r2SCAN run on MnHgSn in P4/nmm finished: density = 9.51 g/cm^3, cohesive energy (E_coh) = 2.27 eV per atom, N(E_F) = 0.367 per eV per atom
r²SCAN+rVV10 run on ZnCo2F6 in Immm finished: maximum local moment m_max = 2.67 μB, saturation magnetization = 0.00 T, energy by which FM order is favored over the best competing order = -10 meV per magnetic atom
r2SCAN run on Sr2ZrF8 in I-42m finished: density = 4.06 g/cm^3, energy above the convex hull of competing phases = 62 meV atom⁻¹, cohesive energy (E_coh) = 5.62 eV per atom
r2SCAN run on NiCo2O6 in P-31m finished: maximum local moment m_max = 0.84 μB, saturation magnetization = 0.00 T, energy by which FM order is favored over the best competing order = -47 meV per magnetic atom
r²SCAN+U run on MgVO3 in Cmcm finished: E_AFM − E_FM at the same geometry = -0.4 meV per magnetic atom, change in E_AFM − E_FM per 1% volume expansion = 0.03 meV per magnetic atom, FM/AFM ratio of local magnetic moment magnitudes = 1.00, volume change on going from antiparallel to parallel spin order = 0.01 %
r²SCAN+rVV10 run on Co2O2(SO4)·3H2O in P-1 finished: volume = 8.8 Å³/atom
r²SCAN+rVV10 run on HTT La2NiO4 finished: maximum local moment m_max = 1.50 μB, saturation magnetization = 0.00 T, energy by which FM order is favored over the best competing order = -212 meV per magnetic atom; vs measured: La2NiO4 (phase not stated): ordered moment = 1.68 μB (for Ni, neutron diffraction)
r2SCAN run on ScNi2Zn in Fm-3m finished: magnetization M = 0.00 μB per atom
r2SCAN run on Tl2Cd2Te3 in Imm2 finished: volume = 33.9 Å³/atom
HSEsol run on Li3TlO3 in P21/c finished: theoretical minimum direct energy gap = 2.27 eV, theoretical E_gap with SO coupling = 2.24 eV, density = 6.50 g/cm^3, energy above the convex hull of competing phases = 27 meV atom⁻¹
r2SCAN run on KHgPb in P63/mmc finished: density = 7.69 g/cm^3, cohesive energy (E_coh) = 1.58 eV per atom, N(E_F) = 0.45 per eV per atom
r2SCAN run on YbPd2 in Fd-3m finished: magnetization M = 0.00 μB per atom